When Mo substituting for Zr (next to 2 In and 10 Zr) in hexagonal Zr5In (P-62m, hexagonal) (1 out of 30) is calculated with r2SCAN meta-GGA, the energy of substitution is 0.9 eV.
We ran BEEF-vdW on N substituting for O in cubic RaSrNiWO6 (F-43m, cubic) (1 out of 24) (remark: not the ground state; doubtful: it includes the strain energy of another functional's geometry) and found that its energy of substitution is 4.5 eV.
When Pb substituting for Ga (site 4 of 4) in monoclinic ordered GaSe0.25S0.75 (C2/m, monoclinic) (1 out of 24) is calculated with rVV10, the energy of substitution is 1.8 eV.
We ran DFT (PBEsol) on Sc substituting for Ti in TiIrRhIn (I-4m2) (1 in 8) and found that its energy of substitution is -0.3 eV.